Simulation summary

| Compound | Symmetry | Method | Result |
|---|---|---|---|
| K2Te3 | Pnma | r2SCAN+rVV10 | distance between nearest tellurium atoms 2.85 Å; shortest K–Te distance 3.49 Å |
| AgCuF5 | Cmcm, No. 63 | r2SCAN+rVV10 | shortest Cu–F distance 1.88 Å; shortest Ag–F distance 2.03 Å |